* Cs2MgI4 (space group No. 11): DFT (PBEsol) average distance from the Mg site to its 4 nearest neighbors 2.715 angstrom
* Pb2Cd2SnSe5 (space group No. 160), R3m-type order, 12% pairs of dissimilar atoms: r2SCAN meta-GGA ΔE_f -0.60 eV/atom
* MgIn2HfO6 (space group No. 148), uniaxially strained by -0.5% along [1-100]: HSE06 hybrid DFT average volume per atom 12.3 Å^3/atom
* Ir2O2BrCl3 (space group No. 5): HSE06 hybrid DFT calculated band gap E_g 0.00 eV